First-principles data

r²SCAN+rVV10 predicts that Cr2HfO8 (Cmcm) has a formation energy from the elements of -2.2 eV per atom.
HSE06+D3 predicts that GaSbO3 (Pnma) has a formation energy from the elements of -1.5 eV per atom.
r2SCAN predicts that Co2OsGe4Te2 (Pc) has a formation energy from the elements of 0.0 eV per atom.
r2SCAN gives Ti4O5 (Im-3m) a formation energy from the elements of -2.9 eV per atom.
r²SCAN+rVV10 predicts that NiSc7I12 (R-3) has a formation energy from the elements of -1.3 eV per atom.
r2SCAN gives Zr3O (P63/mmc) a formation energy from the elements of -1.4 eV per atom.
r²SCAN+U gives cubic BaFeO3 (Pm-3m) a formation energy from the elements of -2.2 eV per atom.
r2SCAN gives Rb2BaTi2O6 (I4/mmm) a formation energy from the elements of -2.9 eV per atom.